Calculated properties

| compound | symmetry | case | method | strain along the (11-20) plane normal [%] |
|---|---|---|---|---|
| AlBP2 | R3m | -1% biaxial strain in the (11-20) plane | DFT-PBEsol | 0.539 |
| T2-MgAl2C2 | P-3m1 | +0.8% biaxial strain in the (11-20) plane | DFT-PBEsol | -0.323 |